Calculated properties

orthorhombic TiMoRuPt (Pmmm, orthorhombic) | r2SCAN+SOC | volume 14.9 Å³/atom
tetragonal Ca2AuSb (I4/mmm, tetragonal) | N12-SX | computed band gap 0.23 eV
cubic AgAl (P213, cubic) | DFT-r2SCAN | lowest optical phonon at the zone centre (negative if imaginary) 58.25 cm⁻¹
TiAgZnIn (P4mm) | optB86b-vdW | density of states within about 0.2 eV of the Fermi level 0.574 states/eV per atom | mean Fermi velocity 3.851 10⁵ m/s
trigonal NaHgBiF6 (P3, trigonal) | DFT-r2SCAN | lowest optical phonon at the zone centre (negative if imaginary) 55.80 cm⁻¹ | mean electronic relative permittivity 3.093 | long-wavelength refractive index (mean over directions) 1.759 | birefringence (extraordinary less ordinary index) 0.048
orthorhombic Pt3MgO6 (Cmmm, orthorhombic) | DFT-PBEsol (remark: without LO-TO splitting) | highest zone-center phonon 727 cm-1
orthorhombic ordered Mg0.2Hg0.8S0.2Te0.8 (Imm2, orthorhombic), uniaxial strain ∥ [001]: -3%, transverse dimensions constant | DFT-r2SCAN (remark: without LO-TO splitting) | highest zone-center phonon 331 cm-1
tetragonal InAl2P3 (I-4m2, tetragonal), +3% uniaxial deformation along [001] | DFT-PBEsol | energy relative to the unstrained cell 4.479 meV/atom | uniaxial stress, positive in tension 2.277 GPa
tetragonal ordered HgS0.4Se0.6 (I-4m2, tetragonal) | DFT-PBEsol | shear modulus (Hill average) 14.52 GPa | Young's modulus (Hill average) 40.03 GPa | elastic constant C11 80.90 GPa | elastic constant C12 34.38 GPa | elastic constant C13 49.45 GPa | elastic constant C33 64.47 GPa
trigonal Hf3S2Se2Te2 (P3m1, trigonal), biaxially strained by -2.25% in the (0001) plane | DFT-r2SCAN | density of states within about 0.2 eV of the Fermi level 0.205 states/eV per atom
wurtzite InP (P63mc) | PET-OMAD-S (machine-learned potential) | lowest optical phonon at the zone centre (negative if imaginary) 52.42 cm⁻¹
hexagonal Hf2InN (P63/mmc, hexagonal), biaxially strained by +3% in the (11-20) plane | PET-MAD-S 1.6 (machine-learned potential) | lowest optical phonon at the zone centre (negative if imaginary) 37.42 cm⁻¹